DFT results

- monoclinic P6 Sb4 Se18 (P2₁/c, #14): r2SCAN+rVV10 ΔE_hull 0.0 meV/atom, cohesive energy per atom 3.08 eV per atom, density 4.64 g/cm³, formation energy with SOC -0.176 eV per atom
- orthorhombic Pd3 Pt2 Zn3 (Immm, #71): r²SCAN ρλ product along the least favorable axis 15.5 ×10⁻¹⁶ Ω m²
- monoclinic Bi4 Ni1 Pt1 (P2/m, #10): r2SCAN+rVV10 main component V_zz of the EFG tensor at Ni 0.77 ×10²¹ V/m², quadrupole asymmetry parameter for nickel 0.40, absolute value of the nuclear quadrupole coupling constant of nickel 3.02 MHz, frequency of the uppermost Ni NQR line 1.55 MHz
- C3H9F6N3O2V2 (P2221): r2SCAN+U+rVV10 electron DOS mass m_de 17 m₀, effective density of states at the conduction band edge at 300 K 1.7e+21 cm^-3, energy of the next same-spin conduction band above the lowest conduction band 0.00 eV, valence band DOS mass 30 m₀, effective density of states at the valence band edge at 300 K 4.1e+21 cm^-3, valence-band separation E_v1 − E_v2 within the VBM spin channel 0.00 eV
- Sr2BiSbS5 (Cmc21): r2SCAN+rVV10 main component V_zz of the EFG tensor at Bi -16.5 ×10²¹ V/m², quadrupole asymmetry parameter for bismuth 0.04, absolute value of the nuclear quadrupole coupling constant of bismuth 169 MHz, frequency of the uppermost Bi NQR line 28.1 MHz, main component V_zz of the EFG tensor at Sb -6.88 ×10²¹ V/m², quadrupole asymmetry parameter for antimony 0.91
- Y2GeP (Cmcm): r²SCAN rigidity modulus 57.3 GPa, Young's modulus E 141 GPa, Poisson's coefficient ν 0.23, density 5.08 g/cm³, K 85.5 GPa, universal anisotropy factor A_U 0.53
- TbRhSi3 (I4mm): r²SCAN ρλ product along the least favorable axis 19.4 ×10⁻¹⁶ Ω m²
- Th6Mn23-type Yb₆Fe₂₃: r²SCAN magnetic moment on the ytterbium atom 0.30 Bohr magnetons
- trigonal Cs3 O6 Pa1 Pb2 (P3̄m1, #164): r²SCAN absolute value of the nuclear quadrupole coupling constant of oxygen 3.53 MHz, frequency of the uppermost O NQR line 1.06 MHz
- monoclinic Ba1 Ge2 Pt3 (C2/m, #12): r²SCAN ⟨V_Bader⟩(Ba) 25.3 Å3, ⟨V_Bader⟩(Pt) 21.4 Å3, ⟨V_Bader⟩(Ge) 16.0 Å3
- trigonal Ag1 Ba1 F6 In1 (P312, #149): r²SCAN rigidity modulus 11.4 GPa, Young's modulus E 31.8 GPa, Poisson's coefficient ν 0.39, density 4.73 g/cm³, K 47.5 GPa, universal anisotropy factor A_U 2.6
- CrNiAl2 (P4/mmm): r²SCAN DOS at E_F 0.40 per eV per atom
- trigonal Bi2 Ca4 O9 (P3̄c1, #165): r²SCAN ⟨V_Bader⟩(Ca) 12.0 Å3, ⟨V_Bader⟩(Bi) 13.6 Å3, ⟨V_Bader⟩(O) 15.7 Å3
- Cu2FeInSe4 (I-42m): r2SCAN shifted to the HSE06 gap static index of refraction (electronic only) 3.36, clamped-ion dielectric permittivity ε(∞) 11.3, refractive index at a wavelength of 589 nm 4.60, optical anisotropy Δn in the long-wavelength limit 0.209, refractive-index anisotropy at 589 nm 0.674, photon energy at which the direct absorption coefficient reaches 1 μm⁻¹ 1.22 eV
- monoclinic S8 Ti1 Tl1 V4 (C2/m, #12): r²SCAN size of the spin moment per titanium atom with spin-orbit interaction included 0.36 Bohr magnetons
- BaSrSnBr6 (P42nm): r2SCAN+rVV10 main component V_zz of the EFG tensor at Ba 4.24 ×10²¹ V/m², quadrupole asymmetry parameter for barium 0.41, absolute value of the nuclear quadrupole coupling constant of barium 24.2 MHz, frequency of the uppermost Ba NQR line 12.4 MHz, main component V_zz of the EFG tensor at Sr -1.74 ×10²¹ V/m², quadrupole asymmetry parameter for strontium 0.92
- orthorhombic lead telluride (Cmcm, #63): r2SCAN+rVV10 m_h* along a 0.11 m₀, m_h* along c 0.19 m₀, m_h* (∥ b) 1.9 m₀ [experiment: PbTe (halite, Fm-3m): hole mass 0.14 m_e (density-of-states); PbTe (rock salt, Fm-3m): hole mass 0.2 m_e]
- Y2Fe2B2CN (P4mm): r²SCAN Y 4d PDOS at E_F (states/eV/Y atom) 0.17, Fe 3d PDOS at E_F (states/eV/Fe atom) 0.50, B 2p PDOS at E_F (states/eV/B atom) 0.15, C 2p PDOS at E_F (states/eV/C atom) 0.18, N 2p PDOS at E_F (states/eV/N atom) 0.064
- tetragonal Ni1 Pt2 Zn1 (I4/mmm, #139): r²SCAN magnetic moment 0.34 μ_B/atom
- Pa2MgSb2N2 (C2/m): r²SCAN mean atomic volume 20.3 Å^3/atom
- monoclinic In7 Sn3 (C2/m, #12): r²SCAN reflectance (λ = 450 nm) 80 %, reflectance (λ = 550 nm) 81 %, reflectance (λ = 633 nm) 82 %, reflectance (λ = 650 nm) 82 %
- orthorhombic Au2 Ca2 La1 (Pmmn, #59): r²SCAN ⟨V_Bader⟩(Ca) 16.9 Å3, ⟨V_Bader⟩(La) 25.9 Å3, ⟨V_Bader⟩(Au) 43.1 Å3
- tetragonal Cr1 Mn1 Pt6 (P4/mmm, #123): r²SCAN size of the spin moment per chromium atom with spin-orbit interaction included 3.10 Bohr magnetons, size of the spin moment per manganese atom with spin-orbit interaction included 4.09 Bohr magnetons
- orthorhombic C₁₆H₁₄O₆ (Pba2, #32): r2SCAN+rVV10 average partial charge on carbon by Bader partitioning 0.32 e, average partial charge on hydrogen by Bader partitioning 0.14 e, average partial charge on oxygen by Bader partitioning -1.20 e